Calculated properties

r²SCAN predicts that the Cl_O defect in melt-quenched amorphous InGaZnO4 (quench rate: 3 K/ps) (O position, pre-defect bond distances (Å): 2.02 (Zn), 2.07 (In), 2.10 (Zn), 2.12 (In)) (remark: a learned potential made the glass; not checked against measurements; one site in one model; includes a lasting rearrangement of the glass) has an O vacancy filling energy relative to ½Cl2 (q = 0 empty, q = +1 filled, E_F at the CBM, negative if exothermic) of -1.82 eV and an O vacancy filling energy relative to ½Cl2 (q = +2 empty, q = +1 filled, E_F at the CBM, negative if exothermic) of -1.80 eV.